First-principles data

- BaSnPoO6 (P312): r²SCAN+rVV10 energy of formation -1.8 eV/atom
- LaRuP (P4/nmm): r2SCAN meta-GGA energy of formation -1.1 eV/atom
- Al/Si(110): our DFT code (PBE) electron barrier 0.976 eV, work of separation 2.13 J/m², pinning slope S 0.092; vs observed: Al on Si: Schottky barrier for electrons 0.72 eV (typical value, n-type)
- SiO2: α-quartz with 2 N and 1 O added, structure 11da13: our DFT code (PBEsol) energy from the start -9.34 eV
- zircon-type scandium orthophosphate (I4_1/amd), gap: G0W0: the Bethe-Salpeter equation (on r²SCAN's bands) binding energy of the lowest singlet exciton by the Bethe-Salpeter equation 1.246 eV, height of the first bright exciton above the lowest singlet 80 meV, separation of the lowest singlet from the first that isn't dark 44 meV, height of the lowest singlet exciton above the lowest triplet 14.1 meV
- PtAu (Pm): DFT (PBE) net moment 0.0 μB/atom
- 450 °C-annealed GaSb with a GaAs content of 20% and zinc doping of 10^19.18 cm⁻³ (growth conditions: 550 °C, anion share 0.5, 10^−1 bar hydrogen): our DFT code (r²SCAN) (remark: an upper limit) log10 of the compensating charge per cm³ 12
- TlAlSiS4(100) (P2): r2SCAN meta-GGA semilocal ionisation energy 4.46 eV, semilocal electron affinity 2.07 eV
- YAsO3 (P2_1/c): r²SCAN+rVV10 net moment 0.0 μB/atom
- B1 lanthanum monoantimonide: DFT (PBE) net moment 0.0 μB/atom
- tantalum-doped WS2 with a dopant concentration of 10^19.7 cm⁻³, annealed at 650 °C after growth at 675 °C, an anion share of 0.6 and a hydrogen partial pressure of 10^−0.5 bar: VASP (PBEsol with hybrid band edges) (remark: hydrogen from H2 or its compound with the anion, whichever gives it the lower chemical potential; an upper limit) log10 of the compensating charge per cm³ 12
- La3Pt (Pm-3n): a learned potential, on a structure that the potential relaxed and DFT didn't volume by a learned potential, on a structure that it relaxed and DFT didn't 27.54 Å³ per atom, formation energy by a learned potential, on a structure that it relaxed and DFT didn't -0.232 eV per atom, energy above rivals by a learned potential, on a structure that it relaxed and DFT didn't 374 meV per atom